First-principles data

Formula	Space group	System	Method	Result
MnAgIn2Se4	I-42m	neutral In vacancy, 32-atom cell	PBEsol+DMFT	largest lasting magnetic moment of any d shell in the paramagnetic regime 4.527 Bohr magnetons; maximum instantaneous local moment of a d shell 4.569 Bohr magnetons
Zr$_2$N$_2$O(100) surface	C2/m	9.5-Å-thick slab	DFT-LDA	IP 4.6 eV
Mg$_4$Rh$_8$Al$_3$Si	Pm-3m	-	MACE-MPA-0 (machine-learned potential)	enthalpy of formation -0.8 eV/atom
In$_6$NAs$_5$	Cm	Sn incorporated on the As sublattice (site 2 of 3), sublattice concentration 1/15	DFT (PBEsol)	lattice parameter along the a axis 7.176 Å; unit-cell edge length b 12.59 Å; cell length c 7.244 Å; doped-site bond distance d$_{avg}$, averaged over the 4 nearest neighbours 2.752 Å; ΔV/V (per-atom volumes) 1.246 %